Calculated properties

According to an estimate of the light of Eu²⁺ (r2SCAN+U ΔSCF and a learned potential's force constants for a structure that it relaxed and DFT didn't), KBa<sub>4</sub>B<sub>3</sub>N<sub>6</sub> in #166 has an estimated Eu²⁺ Stokes shift of 0.30 eV and an estimated spectral width of the luminescence band of divalent europium at 300 K of 229 meV. According to an estimate of Eu²⁺'s light (r2SCAN+U ΔSCF and a learned potential's force constants), fluorite-type BaBr<sub>2</sub> has an estimated Eu²⁺ Stokes shift of 0.10 eV and an estimated spectral width of the luminescence band of divalent europium at 300 K of 119 meV.